Calculated properties

Calculations on an aluminum vacancy neighboring substitutional hafnium on the aluminum site in alpha-Al₂O₃ (R-3c, rhombohedral) (charge +1, spin 3/2, about C1 symmetry, nucleus: O with 3 Al at 1.89 to 1.95 Å, 3.23 Å from the atom with the most spin) with HSE06 (remark: the ground state is unsure) yield a p contribution to the site's PAW-sphere spin magnetisation of 0.653 electrons.